ordered Cd0.5Zn0.5S (space group P3m1), under biaxial strain of +4.5% in the (0001) plane, other dimensions fixed by DFT-PBEsol → mean electron mass 0.11 electron masses
NiHfO3 (space group R-3) by AM05 → mean electron mass 2.16 electron masses
HfWO5 (space group I4mm) by DFT (LDA) → mean electron mass 0.42 electron masses
ordered In0.5Ga0.5S (space group P-6m2) by RPBE → mean electron mass 0.18 electron masses
gold monochloride, 2D form, +1% in-plane biaxial strain by SCAN (remark: doubtful: the differences between the cells may be largely numerical noise or rounding) → mean electron mass 3.03 electron masses
CsRbPb2Br6 (space group P4/mmm) by PBE+D3(BJ) → mean electron mass 0.20 electron masses
ZrTiO4 (space group Cmmm), +1% biaxial strain in the (001) plane by DFT-PBEsol (remark: doubtful) → mean electron mass 0.89 electron masses
TaSbO5 (space group Pmmm) by DFT-PBEsol → mean electron mass 0.41 electron masses